{"formula": "Sr3Sn4Se7", "sg": "P21/c", "xc": "r²SCAN+rVV10", "net magnetic moment μ [μ_B/atom]": 0.00}
{"formula": "tetragonal Ru2CsAs2", "sg": "I4/mmm", "case": "(001) slab", "xc": "r²SCAN+rVV10", "vacuum work function [eV]": 1.16}
{"formula": "orthorhombic RaSeS", "sg": "Fmmm", "case": "(011) slab", "xc": "r²SCAN+rVV10", "ionization potential [eV]": 3.98}
{"formula": "B19 PtV", "sg": "Pmma", "case": "(100) slab", "xc": "DFT-PBE", "vacuum work function [eV]": 4.82}
{"formula": "WS2, doped with 10^19.25 cm⁻³ Ta, grown at 800 °C with anion share 0.7 and 10^−3.5 bar of hydrogen, annealed at 425 °C", "xc": "HSE06 defect energies with mass action", "remark": "hydrogen from H2 or its compound with the anion, whichever gives it the lower chemical potential; in holes, at the solubility limit", "log10 of the doping limit in cm⁻³": 20.52}
{"formula": "monoclinic WKRbO4", "sg": "C2/m", "xc": "DFT-HSE06", "calculated minimum direct band gap [eV]": 6.33}
{"formula": "hexagonal CsSb4O6Cl", "sg": "P6/mmm", "xc": "DFT-HSE06", "calculated minimum direct band gap [eV]": 3.97}
{"formula": "monoclinic K3MoO5H", "sg": "Cc", "xc": "DFT-r2SCAN", "D_calc [g/cc]": 2.93, "decomposition energy (negative if stable) [meV atom⁻¹]": 18, "E_coh per atom [eV/atom]": 4.48}
{"formula": "30 nm P-doped Ge (2×10¹⁹ cm⁻³) on Ga-doped Ge (5×10¹⁷ cm⁻³), annealed at 680 °C for 1300 s", "xc": "VASP (LDA)", "surface active concentration C_act [10¹⁹ cm⁻³]": 1.76}
{"formula": "tetragonal CuPd2Hf", "sg": "P4/mmm", "xc": "DFT-r2SCAN", "E_f [eV/atom]": -0.48}
{"formula": "Sc2Hf2HO", "sg": "P-4m2", "case": "(102) surface", "xc": "DFT-PBE", "γ_surf [J m⁻²]": 1.15}
{"formula": "crystal of AlP with beryllium doping of 10^16.4 per cm³, thermally annealed at 375 °C following 725 °C growth at anion share 0 under hydrogen at 10^−1.5 bar", "xc": "VASP (PBEsol with hybrid band edges)", "log₁₀ of the free-hole density nh in cm⁻³": 15.29, "log10 of the compensating charge density in cm⁻³": 16.16, "chemical potential excess over saturation [eV]": -0.118}
{"formula": "Bi2Hg5Si4F36", "sg": "R-3", "xc": "HSE06+D3", "net magnetic moment μ [μ_B/atom]": 0.00}
{"formula": "tetragonal ZnCu2I4", "sg": "I-4", "xc": "DFT-r2SCAN", "E_f [eV/atom]": -0.41}
{"formula": "SrNdNi2", "sg": "R3m", "xc": "DFT-r2SCAN", "remark": "4f moments left out; the magnetic order is undecided", "largest local moment [μ_B]": 0.38, "spontaneous magnetization [T]": 0.00, "absolute spin polarisation at the Fermi level [%]": 15, "energy of the lowest non-ferromagnetic order relative to the ferromagnetic state [meV per magnetic atom]": -1}
{"formula": "PbAc2I2", "sg": "R-3m", "xc": "rev-vdW-DF2", "volume per atom [Å^3/atom]": 43.9}
{"formula": "tetragonal TaRhO4", "sg": "I41md", "xc": "r²SCAN+rVV10", "D_calc [g/cc]": 8.64, "E_coh per atom [eV/atom]": 6.49}
{"formula": "tetragonal Bi3NiHo3", "sg": "I-4m2", "xc": "DFT-r2SCAN", "volume per atom [Å^3/atom]": 27.3}
{"formula": "Al2O3: α-Al2O3 with 1 C and 2 Ga added, and 1 Al and 1 O removed, in charge state −1, structure b573f1", "xc": "Our DFT code (PBEsol)", "ΔE vs. initial structure [eV]": -1.18}
{"formula": "RePt3", "sg": "P63/mmc", "xc": "DFT-r2SCAN", "D_calc [g/cc]": 21.21, "E_coh per atom [eV/atom]": 6.23, "density of states at the Fermi energy [per eV per atom]": 1.214}
{"formula": "hexagonal PaAu3Mg2O6", "sg": "P6322", "xc": "DFT-HSE06", "calculated band gap Eg [eV]": 3.10}
{"formula": "monoclinic GaCuTl2S3", "sg": "Cm", "xc": "HSE06+D3", "net magnetic moment μ [μ_B/atom]": 0.00}
{"formula": "LaAgO2", "sg": "R-3m", "xc": "BEEF-vdW", "E_f [eV/atom]": -2.26}
{"formula": "Nb8P8HS8", "sg": "Cmmm", "case": "no spin", "xc": "DFT-r2SCAN", "volume per atom [Å^3/atom]": 16.2}